DFT results

Task: estimate the hybrid DFT (HSE06) result for tetragonal Sn3Ge5S2Se4Te2 (space group I4mm, #107) (remark: doubtful: it includes the strain energy of another functional's geometry).
Answer: excess enthalpy over a mechanical mixture of P4mm Sn4SSe2Te and P4mm Ge4SSe2Te -12.88 meV per atom